Task: estimate the DFT (PBE) result for WPt3 (I4/mmm).
Answer: density of states N(E) averaged over approximately EF ± 0.4 eV 0.690 states/eV per atom

Q: What does r2SCAN meta-GGA give for Sn substituting for Pb in Ag5Pb2O6 (P-31m) (1 in 4)?
A: The substitutional energy is -2.17 eV.

Task: estimate the DFT (PBEsol) result for Zn2SnGeO6 (R3).
Answer: direction-averaged hole mass mh (harmonic mean) 2.374 m₀, G_Hill 46.68 GPa, VRH-averaged elastic modulus E 127.5 GPa, highest phonon frequency at q = 0 for the cell used in the calculation 620.9 1/cm, isotropic Poisson ratio (VRH) 0.365 and polycrystalline P-wave velocity 5.880 km s⁻¹

Q: What does DFT (PBEsol) give for the (100) surface of Ga2PAs (P-4m2) (13.7 Å film)?
A: The specific surface energy is 0.77 J/m².

Task: estimate the MACE-MPA-0 (machine-learned potential) result for a (11-20)-oriented surface of SnGe2SeTe2 (P3m1) (8.4 Å thick).
Answer: specific surface energy 0.22 J/m²

Task: estimate the DFT-LDA result for a neutral calcium-site vacancy (V_Ca) in calcium selenate (I41/a) (24-site supercell).
Answer: total magnetic moment per cell 2 μB and largest on-site spin moment 0.281 μB

Q: What does DFT (PBE) give for Cd2Al3InO8 (R-3m)?
A: The direction-averaged hole mass mh (harmonic mean) is 1.775 m₀ and the enthalpy of mixing ΔH_mix from the Fd-3m end members CdIn2O4 and CdAl2O4 is 19.32 meV per atom.

Task: estimate the PET-OMat-S (machine-learned potential) result for InGa3N2As2 (Pm).
Answer: G_Hill 40.36 GPa, VRH-averaged elastic modulus E 104.4 GPa, highest phonon frequency at q = 0 for the cell used in the calculation 511.5 1/cm, enthalpy of mixing ΔH_mix from the Pmc21 end members In2NAs and Ga2NAs 45.5 meV per atom, isotropic Poisson ratio (VRH) 0.294 and theoretical Vickers hardness (Hv, empirical model) 6.094 GPa

Q: What does LDA+SOC give for a (100) film of WMoSi4 (about 8 Å thick ({001} on the underlying tetragonal axes))?
A: The work function Φ is 4.62 eV.

Q: What does DFT (PBE) give for the (100) surface of VReSi4 (C2/m) (15.3 Å film) (remark: doubtful: it includes the strain energy of another functional's geometry)?
A: The specific surface energy is 2.45 J/m².

Q: What does AM05 give for SnGe2SiO8 (P-1) (remark: doubtful: it includes the strain energy of another functional's geometry)?
A: The enthalpy of mixing ΔH_mix from the C2/m end members Ge3SiO8 and Sn3SiO8 is 24.85 meV per atom.

Task: estimate the DFT (PBE) result for a (110)-oriented surface of OsRuAs4 (P2/m) (8.0 Å thick).
Answer: specific surface energy 1.26 J/m²